First-principles data

amorphous InGaZnO4, O atom (of a hydroxyl; neighbours Ga at 1.92 Å (which has 4 O), In at 2.21 Å (6 O), Zn at 2.29 Å (5 O); H at 0.982 Å; 0.98 Å from the defect) at interstitial H (charge +1; as a hydroxyl; nearest metals Zn at 2.2 Å, Ga at 2.3 Å, In at 2.4 Å, In at 2.6 Å and Zn at 2.7 Å), 1 eV broadening, energy scale calibrated to ZnO's measured peak by LAK with a full core hole on r²SCAN geometries (remark: such values missed their lab check; a learned potential made the glass) => X-ray absorption onset E_onset at the O K edge (0.25 Mb criterion) 533.93 eV, O K-edge XAS centroid (528–548 eV) 539.40 eV, energy of the 1st of 2 peaks in the oxygen K-edge X-ray absorption spectrum 536.6 eV, photon energy of O K-edge absorption peak 2 of 2 540.1 eV